First-principles data

BaSrMnZn₂As₂O₂ (I4mm) by r²SCAN -> calculated Eg 0.00 eV
In₄PAs₃ (Amm2) by GGA-PBEsol -> Voigt–Reuss–Hill shear modulus 27.20 GPa, Young's modulus E in the Hill approximation 70.55 GPa, Poisson's ratio (Voigt–Reuss–Hill average) 0.297, Vickers hardness (empirical model) 4.107 GPa, polycrystalline P-wave velocity 4.181 km/s, polycrystalline transverse sound velocity 2.246 km/s
CaCoF₆ (R3̄m) by r²SCAN -> magnetic moment per atom 0.62 Bohr magnetons per atom
HfZr₂O (C2) by CHGNet 0.3.0 (machine-learned potential) -> average volume per atom 17.9 A^3/atom
Rb₂CrCl₂Br₂ (I4/mmm), spin-polarized, FM by r²SCAN -> near-Fermi-level density of states (DOS, window half-width ≈ 0.4 eV) 0.143 states/eV per atom, electron spin polarization in an energy window around EF 100 %, maximum site-projected spin moment 3.585 μB
wurtzite ZnS (P63mc), +1.2% shear strain between [1-100] and [11-20] by PBEsol+D3(BJ) -> calculated minimum direct band gap 1.955 eV [measured: unstrained ZnS (2H, P63mc): band gap 3.91 eV (2 K, gap at Gamma)]
Ti₃Ir₂NiGa₂Al (Amm2) by GGA-PBEsol -> near-Fermi-level density of states (DOS, window half-width ≈ 0.2 eV) 0.369 states/eV per atom
Ir₃AgCu₂ (P3m1) by r2SCAN-L -> near-Fermi-level density of states (DOS, window half-width ≈ 0.2 eV) 0.839 states/eV per atom
Rb₃TeO₃F₃ (R3), at the lattice parameters of Cs₃TeO₃F₃ by SevenNet-l3i5 (machine-learned potential) -> C44 9.56 GPa, Poisson's ratio (Voigt–Reuss–Hill average) 0.250, polycrystalline P-wave velocity 2.655 km/s, polycrystalline transverse sound velocity 1.534 km/s, θD^el 179.6 K
NaCaAs (F-43m) by PET-MAD-S 1.6 (machine-learned potential) -> average volume per atom 27.4 A^3/atom
ScPS₄ (P1̄) by rMS-RPBEl -> CBM effective mass 1.02 m0
MgHg₃Se₄ (Pc), ε_[001] = -1%, uniaxial by GGA-PBEsol -> average volume per atom 28.2 A^3/atom
Nb₃ZnIn₂ (P4/mmm), at a pressure of 12 GPa by LDA (remark: doubtful) -> near-Fermi-level density of states (DOS, window half-width ≈ 0.2 eV) 0.408 states/eV per atom
MnNi2Co (I4/mmm) by MEAM (force field) -> Voigt–Reuss–Hill shear modulus 74.04 GPa, Young's modulus E in the Hill approximation 195.8 GPa, C11 245.9 GPa, C12 144.3 GPa, C13 152.7 GPa, C33 262.4 GPa
Hg₃ZnS₂Se₂ (P3m1), ε_[11̄00] = +1%, uniaxial by GGA-PBEsol -> average volume per atom 25.5 A^3/atom
Nb₄Mo₃Ru₂ (P3̄m1) by GGA-PBEsol -> near-Fermi-level density of states (DOS, window half-width ≈ 0.2 eV) 0.646 states/eV per atom